First-principles data

crystal	symmetry	system	method	remark	result	experimental value
hydroxylated (0001) surface of α-Al2O3 with a bridging OH density of 15.3 nm⁻²	-	C atom (in C3H7Cl2Si; bonded to 2 H and 2 C) of the adsorbed product of the step O-H* + Si(nPr)Cl3 → O-Si(nPr)Cl2* + HCl, coverage 0.73 per nm²	PBEsol ΔSCF on r²SCAN+rVV10 geometries	its lab check passed, but had no case like this; the product may have lower forms	core-level C 1s binding energy (from the vacuum level of the adsorbate-free surface, calibrated to one measured line) 288.94 eV	-
4H-carborundum	-	N_C-V_Si pair, in its lowest form at each charge	DD-r²SCAN	not checked against measurements	transition level above valence band (-1/-2) 2.50 eV; pressure coefficient of the transition level's height above the valence band (-1/-2) 6 meV/GPa; pressure coefficient of the transition level's depth below the conduction band (-1/-2) -3 meV/GPa	-
aluminium antimonide (AlSb)	F-43m, No. 216	point defect Ta_Al, with the pure elements as reservoirs	HSE06	a hybrid suits this metal reservoir poorly; not checked against measurements	formation energy with Fermi level in mid gap 2.95 eV; most stable charge with Fermi level in mid gap 0.00 e; formation energy with Fermi level at valence band top (charge +1) 2.61 eV; formation energy with Fermi level at valence band top (charge 0) 2.95 eV; formation energy with Fermi level at valence band top (charge -1) 4.57 eV; formation energy with Fermi level at valence band top (charge -2) 6.27 eV	-
gas-phase reaction Cu(hfac)(vtms) → Cu(hfac) + vtms	-	hfac: hexafluoroacetylacetonate, vtms: vinyltrimethylsilane, SiC5H12	ωB97M(2)//PBE0-D3(BJ)	not checked against measurements	reaction enthalpy at 298 K 195.9 kJ/mol	-
bare RuAl (110) substrate	-	F atom (in F4W; bonded to W, and to Ru of the surface) of reacted WF6 (split into F4W (on Al and Ru) and 2 × F (on Al and Ru)), coverage 1.00 per nm²	r²SCAN+rVV10	other products may be lower	bond length F-W 1.93 Å; bond length F-Ru (to the surface) 2.32 Å; height above the adsorbate-free surface's top heavy atom 2.3 Å	-
the gas-phase ion-pair formation e⁻ + NiCl2(thf) → NiCl2⁻ + THF⁺ + e⁻	-	thf: tetrahydrofuran	PBE0-D3(BJ)//ωB97X-D3(BJ)	not checked against measurements	thermochemical threshold energy at 0 K 7.23 eV	-
ScAl	Pm-3m	Al on Sc's site	PBEsol + dilute-defect thermodynamics	not checked against measurements	effective (Arrhenius) formation energy at 300 °C (stoichiometric crystal) 0.99 eV; effective (Arrhenius) formation energy at 300 °C (0.2 at.% excess Al) 0.00 eV; effective (Arrhenius) formation energy at 300 °C (0.2 at.% excess Sc) 1.94 eV	-
the gas-phase dissociation Ir(C5Me5)(C2H4)2 → Ir(C2H4)2 + C5Me5	-	-	PBE0-D3(BJ)//ωB97X-D3(BJ)	not checked against measurements	bond dissociation energy at 0 K 3.83 eV	-
hafnium zirconate (HfZrO4)	Pc, No. 7	point defect C_O, polar orthorhombic phase, Hf and Zr in alternate (001) planes, charge +1, spin 1/2, on the O site with 2 Hf and 2 Zr at a mean 2.19 Å, about C1 symmetry, nucleus: O with 1 C at 1.43 Å, 2 Zr at 2.14 to 2.17 Å and 2 Hf at 2.72 to 2.75 Å, 1.43 Å from the atom with the most spin	DD-PBE0 on HSE06 geometries	this charge is never the stable one	isotropic ¹⁷O hyperfine coupling a -11.4 MHz; axial ¹⁷O hyperfine coupling b (A∥ = a + 2b) -19.3 MHz; quadrupole coupling eQVzz/h of ¹⁷O -7.70 MHz; net spin on the atom (in its Voronoi cell) 0.109 electrons	-
IrAl	Pm-3m, No. 221	suspended 0.96 nm diameter [111]-oriented nanowire, 28 atoms per repeat, as Al14Ir14	r²SCAN	not checked against measurements; magnetic here, unlike the bulk, perhaps spuriously	excess energy over the bulk crystal (0 K) 0.911 eV/atom; excess energy per nominal surface area (0 K) 2.61 J/m²	-
gas-phase dissociation GeH3(SiMe3) → GeH3 + SiMe3	-	-	r²SCAN-D4//ωB97X-D3(BJ)	not checked against measurements	bond dissociation energy at 0 K 3.05 eV	-
β-Si3N4	P63/m	vacancy of N next to a vacancy of Si, on the N site with 3 Si neighbours at a mean 1.73 Å, net spin 0 μB at charge -1 and 1 μB at charge -2, in a metastable form at charge -1	DD-r²SCAN	a lower electronic state was found; one charge is never the lowest (negative U); such values missed their lab check	emission width at 0 K (electron capture at charge -1) 0.53 eV	-
ligand substitution [Co(H2O)6]²⁺ + NO3⁻ ⇄ [Co(NO3)(H2O)5]⁺ + H2O in aqueous medium	-	ligand, in any protonation state: nitrate	LC-ωPBE-D3(BJ)/SMD//B3LYP-D4 with no outer waters	the same calculation in ωB97M-V/SMD missed its lab check; the method's mean absolute error on like measurements is 8.8 log units	log10 of the binding constant at 25 °C 1.5	-
rutile titania	-	point defect Nb_Ti	r²SCAN with HSE06 band edges + a polaron self-interaction correction	less sure for a partly filled d or f shell; the host's gap is unsure; this method missed its lab check	transition level above valence band (+1/0) 3.21 eV; transition level below conduction band (+1/0) 0.17 eV	TiO2 (phase not stated): defect level below the conduction band = 0.05 eV (for Nb, donor, approximate ionization energy)
gaseous AlF2Cl	-	name: chlorodifluoroaluminium	ωB97M-V//ωB97X-D3(BJ)	-	vertical ionization energy 12.82 eV; adiabatic ionization energy 12.20 eV	-
bare α-quartz SiO2(0001), closed by siloxane bridges	-	etch step (*O)4Si + HF(g) + NH3(g) → (*O)3SiF + *OH + NH3(g) (HF breaking the Si-O back bond, with NH3 as the proton's relay), 1.44 nm² cell	r²SCAN+rVV10	not checked against measurements	co-adsorption energy of both molecules before reaction (negative if bound) -0.99 eV; reaction energy (from the separated reactants to the separated products, at the best site found) -1.14 eV	-
amorphous In-Ga-Zn oxide (In:Ga:Zn = 2:3:1)	-	Ga atom (with a share of the trapped electrons; neighbours O at 1.87, 1.88 and 1.99 Å; nearest metal Ga at 2.65 Å; 2.61 Å from the defect) at an O vacancy holding one H (charge -1; as H on metal; the missing O was bonded to 1 In and 2 Ga; nearest metals Ga at 2.0 Å, In at 2.1 Å, Ga at 2.2 Å, Ga at 2.6 Å and Ga at 3.4 Å)	HSE06 ΔSCF on r²SCAN geometries	not checked against measurements; a learned potential made the glass; it may ionize in a larger cell; metals trap two of the electrons, and in HSE06 such forms are almost never as stable as charge +1; without the cell's charged background, about 0.2 eV higher per unit of positive charge	core-level Ga 2p binding-energy shift (relative to its element's mean in the defect-free film) -1.02 eV	-
V3B4	Immm, No. 71	r2SCAN structure, axes a < b < c	r²SCAN + Boltzmann transport with a constant mean free path	this method missed its lab check	apparent carrier density from the size of the mean Hall coefficient at 295 K 4.39 ×10²² cm⁻³; Hall mobility at 295 K per nm of mean free path 1.52 cm²/(V s)	-
tetragonal (P42/nmc) Hf0.5Zr0.5O2 with La on 6.25% of the cation sites and compensating vacancies on 1.56% of the O sites	-	clamped to the polar phase's (001) plane at -3% biaxial strain, in its own lowest orientation, one quasi-random Hf15Zr15La2O63 cell	PBEsol	the same calculation in r2SCAN+rVV10 missed its lab check; the tetragonal cell is distorted, and is tetragonal only on average	energy relative to the polar Pca21 film -9.4 meV per formula unit	-
gas-phase negative ion formation via e⁻ + NH2OH → H2NO + H⁻	-	parent molecule: hydroxylamine	ωB97M-V//ωB97X-D3(BJ)	not checked against measurements	thermochemical threshold energy at 0 K 2.39 eV	-
bare GaAs(110)	-	C atom (in CH3; bonded to 3 H, and to Ga of the surface) of reacted GaMe3 (split into C2H6Ga (on As) and CH3 (on Ga)), coverage 0.74 per nm²	r²SCAN ΔSCF on r²SCAN+rVV10 geometries	its lab check passed, but had no case like this; other products may be lower	core-level C 1s binding energy (from the vacuum level of the adsorbate-free surface, calibrated to one measured line) 288.03 eV	-
gas-phase dissociative attachment (e + Co(SiH3)(CO)4 → CO + Co(SiH3)(CO)3⁻)	-	-	r²SCAN-D4//ωB97X-D3(BJ)	not checked against measurements; the double hybrid and the other functionals disagree	thermochemical threshold energy at 0 K -0.61 eV	-
single gas-phase pair of neutral C and Rh atoms	-	lowest electronic state found, relative to the separate atoms	scalar-relativistic ωB97M-V	not checked against measurements	interaction energy (0.15 Å apart) 8896.6 eV; interaction energy (0.2 Å apart) 5250.7 eV; interaction energy (0.25 Å apart) 3321.0 eV; interaction energy (0.3 Å apart) 2175.6 eV; interaction energy (0.35 Å apart) 1475.7 eV; interaction energy (0.4 Å apart) 1036.4 eV	-
clean (100) surface of TiN	-	reaction [C4H10N]* + Ru(tmm)(CO)3 → [C4H10N]Ru(tmm)(CO)2* + CO (Ru(tmm)(CO)3 = tricarbonyl(trimethylenemethane)ruthenium) at a full inhibitor layer of butylamine (bound by BuNH2 → C4H10N* + ½ H2; 5.6 per nm²), less one molecule per cell,, 1.78 nm² cell	optB88-vdW//r²SCAN+rVV10	not checked against measurements; a higher saddle may lie on the way; a spectator ligand has slipped on or left its metal; an unconfirmed saddle	transition-state energy (relative to the separated reactants) 1.54 eV	-
hydroxylated monoclinic HfO2(-111), with 2.3 terminal OH and 2.3 bridging OH per nm²	-	Cl atom (bonded to Cl, and to Hf of the surface) of intact adsorbed Cl2, coverage 0.76 per nm²	PBEsol ΔSCF on r²SCAN+rVV10 geometries	its lab check passed, but had no case like this; less sure, as electrons probably drifted into a level that the hole pulls down	core-level Cl 2p3/2 binding energy (from the vacuum level of the adsorbate-free surface, calibrated to one measured line) 205.44 eV	-
single gas-phase pair of neutral K and Ru atoms	-	lowest electronic state found, relative to the separate atoms	scalar-relativistic PBE0	not checked against measurements	interaction energy (1.2 Å apart) 46.77 eV; interaction energy (1.3 Å apart) 30.36 eV; interaction energy (1.4 Å apart) 19.33 eV; interaction energy (1.5 Å apart) 11.95 eV; interaction energy (1.6 Å apart) 7.225 eV; interaction energy (1.8 Å apart) 2.532 eV	-
Si(111)-H surface with 3.5 nm⁻² of additional adsorbed H on top of one H per top Si atom	-	1.15 nm² cell	r²SCAN+rVV10	a rebuilt layer, which a real surface needn't reach; from a provisional projection	mean ICOHP of the intact back bonds to Si before the modification (lifted surface Si bonded to 2 H of the added atoms) -5.55 eV; mean ICOHP of the intact back bonds to Si after the modification (lifted surface Si bonded to 2 H of the added atoms) -5.52 eV	-
the reaction SiH2Cl* → SiHCl* + H* on Mo(321)	-	-	rev-vdW-DF2	-	Si-H distance in the transition state (breaking bond) 2.03 Å; magnitude of the transition state's imaginary frequency (rigid slab) 582 cm-1; net Bader charge on the adsorbate in the transition state -0.78 e; zero-point correction to the forward barrier -0.07 eV	-
orthorhombic tungsten monophosphide	-	r2SCAN structure, axes b < a < c	r²SCAN+SOC	-	product ρλ of resistivity and mean free path (constant mean free path, along a) 13.5 ×10⁻¹⁶ Ω m²; product ρλ of resistivity and mean free path (constant mean free path, along b) 16.3 ×10⁻¹⁶ Ω m²; product ρλ of resistivity and mean free path (constant mean free path, along c) 29.1 ×10⁻¹⁶ Ω m²; product ρλ of resistivity and mean free path (constant mean free path, from the conductivity's mean over directions) 17.7 ×10⁻¹⁶ Ω m²	-
surface step CH3OH* + Cl* → CH3O* + HCl* on the (111) face of nickel	-	-	RPBE//rev-vdW-DF2	-	activation barrier from the separately adsorbed reactants 1.32 eV	-
coherently strained Ag on Ru(0001)	-	2 monolayers	r²SCAN+rVV10	-	work function 4.70 eV; shortest distance from the first layer to substrate Ru 2.88 Å; Bader charge per atom of the first layer -0.01 e; magnitude of the top layer's Hirshfeld spin moment per atom 0.00 μB; top layer's d-band centre relative to the Fermi level -4.67 eV	-
amorphous InGaZnO4 with a low mass density of 5.53 g cm⁻³	-	O atom (bonded to 1 In, 1 Ga and 1 Zn at 1.84 to 2.06 Å), defect-free, quenched sample 1	r²SCAN with semicore states	such values missed their lab check; a learned potential made the glass; the sign means little, as η is near 1	quadrupole coupling C_Q of ¹⁷O -5.03 MHz	-